| Formula | Symmetry | Method | Remark | Phonon-limited resistivity at 300 K [μΩ cm] |
|---|---|---|---|---|
| trigonal VMoSi₂C₄ | P3m1, No. 156 | DFT (PBEsol) | doubtful | 268.2 |
| TiAg2Al3 | Pm | r2SCAN meta-GGA | - | 16.2 |
| trigonal Mg₂V₄CN | P3̄m1, No. 164 | DFT (PBEsol) | - | 38.0 |
| tetragonal CaCo₂GeP | I4mm, No. 107 | r2SCAN meta-GGA | - | 19.8 |
| hexagonal PdZn₅ | P6̄2m, No. 189 | r2SCAN meta-GGA | - | 6.6 |
| cubic MoNiAl₂ | Fm3̄m, No. 225 | r2SCAN meta-GGA | - | 38.2 |
| tetragonal Lu₄N₃ | I4/mmm, No. 139 | r2SCAN meta-GGA | - | 30.3 |
| Pd5AuCu2 | I4/mmm | DFT (PBEsol) | doubtful | 6.6 |